DFT results

Crystal  System  Functional  Remark  Result
gas-phase reaction SiF3(NHtBu) → SiF3(NH2) + Me2C=CH2  -  CCSD(T)//PBE0-D3(BJ)  not checked against measurements  reaction enthalpy ΔHr at T = 298 K 64.0 kJ/mol
AlN(10-10), with one NH2 on each top Al and one H on each top N, after replacing 1.1 NH2 per nm² by F  0.93 nm^2 surface supercell  r2SCAN+rVV10  -  E_vac(modified) − E_vac(unmodified), each relative to the potential deep in the slab 0.27 eV
wurtzite GaN with Lu on 33.3% of the cation sites  (0001) film at -3% biaxial strain, one quasi-random Ga32Lu16N48 cell  LDA  not checked against measurements  clamped static relative permittivity perpendicular to the c axis 10.40; static dielectric constant parallel to c at constant strain, ε∥^S 11.85
N on O's site in amorphous InGaZnO4  at an O site originally bonded to In at 2.05 Å, In at 2.06 Å, In at 2.12 Å  DD-PBE0  a learned potential made the glass; not checked against measurements, and a related check on crystals missed; one site in one model  incorporation energy of ½N2 into the O vacancy (initial charge 0, final charge -1, Fermi energy at the CBM, negative if exothermic) 0.31 eV; incorporation energy of ½N2 into the O vacancy (initial charge +2, final charge -1, Fermi energy at the CBM, negative if exothermic) -0.31 eV